Simulation summary

Calculations on intermetallic LaRhPdSn2 [No. 11] with r2SCAN yield an abs. cross section per particle volume (small sphere in water, 400–700 nm) of 24 μm²/μm³ and an abs. cross section per particle volume (small sphere in water, 700–1350 nm) of 7.2 μm²/μm³. Calculations on Bi5Sb2O12 [No. 12] with r2SCAN yield a bare Drude plasma energy of 1.69 eV, a lowest of the three principal unscreened plasma energies of 0.86 eV, a lowest plasmon energy ħω_pl of 1.16 eV, an interband threshold energy E_ib of 0.60 eV, a spectral width of the transmission window above the plasmon of 0.00 eV and a total solar absorptance of an opaque surface of 81 %.